| Crystal | Space group | Theory | Enthalpy of formation [eV atom⁻¹] |
|---|---|---|---|
| K2LiNbS4 | #2 | r2SCAN+rVV10 | -1.42 |
| Ca5CuIn4 | #123 | r2SCAN | -0.45 |
| EuPt4In | #216 | r2SCAN | -0.78 |
| Sr2BiTaO6 | P4mm | r2SCAN | -2.67 |
| BaMn2AsP | #107 | r2SCAN | -1.02 |
| G-phase Hf6Co16Si7 | - | r2SCAN | -0.61 |
| Mg3SbN | #221 | r2SCAN | -0.76 |
| YInPo2 | R-3m | r2SCAN+rVV10 | -0.90 |
| ZrGa2Al3 | #15 | r2SCAN | -0.28 |
| Rb3Na2ScF9 | #164 | r2SCAN | -3.16 |
| LiThPt2Ga2 | #164 | r2SCAN | -0.98 |
| C12H12HgN6O8 | #2 | r2SCAN+rVV10 | -0.26 |
| KMnAs2O7 | #2 | r2SCAN+U | -1.74 |
| Zr6NiGa2 | #189 | r2SCAN | -0.44 |
| MgCuAgGa | #216 | r2SCAN | -0.09 |
| InGaZrBr6 | #163 | r2SCAN+rVV10 | -1.14 |
| AgBSe2 | Cc | r2SCAN | -0.11 |
| Ta7B4C4 | #71 | r2SCAN | -0.77 |
| NiSn2F6 | #147 | r2SCAN+U+rVV10 | -2.29 |
| Zr2MnRu5B2 | #127 | r2SCAN | -0.60 |
| Ca2NiGa3 | #194 | r2SCAN | -0.50 |
| ordered Ba1.5Ca0.5Sb | #71 | r2SCAN+rVV10 | -1.09 |
| Zr4PdPt3 | #6 | r2SCAN | -1.07 |
| β-KCeF4 | - | r2SCAN+U | -4.01 |